M06-HF run on KAg2AsCl6 [R-3, no. 148] finished: theoretical energy band gap = 8.7 eV
PET-MAD-S 1.6 (machine-learned potential) run on SbB4P5 [R3m] finished: lowest optical-branch frequency at the BZ center (negative for an imaginary mode) = 46.49 cm^-1
DFT-PBEsol run on In4BP2Sb3 [C2, no. 5] finished: cell volume per atom = 22 A^3/atom
mBJ run on PbTaNO2 [Imma] finished: hole effective mass m_h* harmonically averaged over directions = 0.471 mₑ
DFT-PBEsol run on potassium tantalum niobium oxide K2TaNbO6 [Cm, no. 8], under uniaxial strain of -1% in the [001] direction finished: lowest optical-branch frequency at the BZ center (negative for an imaginary mode) = 85.68 cm^-1, mean electronic dielectric constant ε_∞ = 5.448, direction-averaged n(0) = 2.334; vs observed: KTa0.5Nb0.5O3 (alloy): refractive index = 2.275 (film, at 488 nm)
GAM run on AuBe5-type UNi5, +2% (001) biaxial strain finished: lowest optical-branch frequency at the BZ center (negative for an imaginary mode) = 102.1 cm^-1
rVV10 run on C14H12N2O4 [P-1, no. 2], under 6 GPa pressure (remark: doubtful: two programs disagree under rVV10) finished: hole effective mass m_h* harmonically averaged over directions = 5.084 mₑ
MS0 run on Ag2BiPO6 [C2/m] (remark: doubtful: it includes the strain energy of another functional's geometry) finished: E_form = -1.1 eV per atom
LAK run on V2WCr2 intermetallic [R-3m, no. 166] finished: DOS near E_F (about ±0.2 eV) = 0.565 states/eV per atom
DFT-PBEsol run on GdLi2Au3 intermetallic [P4/mmm, no. 123] finished: DOS near E_F (about ±0.2 eV) = 0.497 states/eV per atom, degree of spin polarisation around E_F = -6.46 %, largest local spin magnetic moment μ_spin = 6.827 Bohr magnetons
hybrid DFT (HSE06) run on Mn5Fe2Pt7 intermetallic [P4/mmm, no. 123] (remark: not the ground state) finished: theoretical energy band gap = 0.0 eV
MACE-MPA-0+D3(BJ) (machine-learned potential) run on CS2 [Pnma] (remark: doubtful: it relaxed to a cell whose proportions differ from the given one's by over 8%) finished: lowest optical-branch frequency at the BZ center (negative for an imaginary mode) = 39.68 cm^-1